Compound & Space group & Theory & Result \\
\hline
orthorhombic SrCa & Pmmn & r2SCAN & first-neighbor distance r(Ca–Ca) 4.01 angstrom; closest Sr–Ca contact distance 4.03 angstrom \\
orthorhombic Ba$_4$Ag$_3$Zn & Pmm2 & r2SCAN & closest Ag–Zn contact distance 2.86 angstrom; first-neighbor distance r(Ag–Ag) 2.95 angstrom; closest Ba–Ag contact distance 3.39 angstrom; closest Ba–Zn contact distance 3.41 angstrom \\
CsPuGeSe4 & P-1 & r2SCAN+rVV10 & closest Ge–Se contact distance 2.33 angstrom; closest Pu–Se contact distance 2.95 angstrom; closest Cs–Se contact distance 3.49 angstrom \\
CaAu2Sn & Fm-3m & r2SCAN & closest Au–Sn contact distance 3.04 angstrom; closest Ca–Au contact distance 3.04 angstrom \\
orthorhombic Cu$_4$GaGe & Imma & r2SCAN & closest Cu–Ge contact distance 2.45 angstrom; closest Cu–Ga contact distance 2.52 angstrom; first-neighbor distance r(Cu–Cu) 2.54 angstrom \\
tetragonal Sn$_2$SbSe & P4mm & r2SCAN+rVV10 & closest Sn–Se contact distance 2.73 angstrom; closest Sn–Sb contact distance 3.02 angstrom \\
rhombohedral MgCr$_3$(SO$_4$)$_6$ & R3 & r2SCAN+U & closest S–O contact distance 1.44 angstrom; closest Cr–O contact distance 1.93 angstrom; closest Mg–O contact distance 2.04 angstrom \\
monoclinic CoNi$_5$Rh$_4$ & C2/m & r2SCAN & closest Ni–Rh contact distance 2.52 angstrom; closest Co–Rh contact distance 2.54 angstrom; first-neighbor distance r(Ni–Ni) 2.54 angstrom \\